Simulation summary

- Cr$_2$O$_2$(BO$_3$) [C2/c, monoclinic]: DFT (PBE) maximum local magnetic moment 2.03 μB, net magnetization 0.00 T, spin polarization ratio at the Fermi energy (absolute value) 0.0 %, energy of the lowest non-ferromagnetic order relative to the ferromagnetic state -1 meV per magnetic atom
- Ag2PdBr2Cl4 [Pnnm]: r2SCAN meta-GGA total magnetic moment per atom 0.00 Bohr magnetons per atom
- delta-strontium metasilicate: r2SCAN meta-GGA ΔH$_f$ -3.25 eV/atom; vs measured: SrSiO3 (C2/c): formation enthalpy = -1633.9 kJ/mol (298 K)
- TiCoBi [F$\bar{4}$3m, cubic]: r²SCAN+rVV10 atomic volume 17.7 A^3/atom
- Fe$_3$IrN [Pm$\bar{3}$m, cubic]: r2SCAN meta-GGA atomic volume 11.3 A^3/atom
- Ta3N5 [Cmcm]: DFT (PBE) total magnetic moment per atom 0.00 Bohr magnetons per atom
- CuVI$_3$ [P6$_3$/m, hexagonal]: r2SCAN meta-GGA ΔH$_f$ -0.55 eV/atom
- CaMg2N2 [P-3m1]: r²SCAN+rVV10 crystal density 2.99 g/cm3, formation energy with respect to competing phases -56 meV atom⁻¹, cohesive energy E$_c$ 4.12 eV/atom
- Mn$_2$Pt [Pnma, orthorhombic]: r2SCAN meta-GGA ΔH$_f$ -0.55 eV/atom
- Cu3TeS3I [R3m]: r²SCAN+rVV10 crystal density 5.30 g/cm3, formation energy with respect to competing phases 98 meV atom⁻¹, cohesive energy E$_c$ 3.33 eV/atom
- Li$_2$GeTeO$_6$ [R3, rhombohedral]: r²SCAN+rVV10 ΔH$_f$ -1.80 eV/atom
- BiCdO$_2$I [P4mm, tetragonal]: r²SCAN+rVV10 crystal density 7.02 g/cm3, formation energy with respect to competing phases 20 meV atom⁻¹, cohesive energy E$_c$ 3.38 eV/atom
- Cs$_2$AgFe$_2$O$_3$ [P6$_3$/m, hexagonal]: r2SCAN meta-GGA crystal density 4.93 g/cm3, formation energy with respect to competing phases 201 meV atom⁻¹, cohesive energy E$_c$ 3.90 eV/atom
- Ag2MgO4 [I41/a]: r2SCAN meta-GGA crystal density 6.33 g/cm3, formation energy with respect to competing phases 88 meV atom⁻¹, cohesive energy E$_c$ 3.54 eV/atom
- ErPt$_2$Ge [Pnma, orthorhombic], no spin: DFT (PBE) atomic volume 18.3 A^3/atom
- EuRh$_2$As$_2$ [I4/mmm, tetragonal]: r2SCAN meta-GGA shear modulus G 29.5 GPa, Young's modulus 79 GPa
- ZrCoRuAl [P4$_2$/mmc, tetragonal]: r2SCAN meta-GGA maximum local magnetic moment 0.95 μB, net magnetization 0.00 T, spin polarization ratio at the Fermi energy (absolute value) 0.0 %, energy of the lowest non-ferromagnetic order relative to the ferromagnetic state -25 meV per magnetic atom
- TiFe$_6$Co$_3$ [Cmmm, orthorhombic]: DFT (PBE) total magnetic moment per atom 1.86 Bohr magnetons per atom
- Yb$_4$As$_2$O [I4/mmm, tetragonal]: r2SCAN meta-GGA shear modulus G 46.3 GPa, Young's modulus 114 GPa
- RhRuTcO$_6$ [P4$_2$nm, tetragonal]: r2SCAN meta-GGA bulk elastic modulus 262 GPa
- Rb$_2$CuInCl$_6$ [Cmcm, orthorhombic]: r²SCAN+rVV10 atomic volume 25.4 A^3/atom
- LaCoO$_2$ [R$\bar{3}$m, rhombohedral]: r²SCANh total magnetic moment per atom 0.00 Bohr magnetons per atom
- ZrTiAl$_2$ [P4/mmm, tetragonal]: r2SCAN meta-GGA ΔH$_f$ -0.43 eV/atom
- tungsten disulfide [P31m, trigonal]: DFT (PBE) total magnetic moment per atom 0.00 Bohr magnetons per atom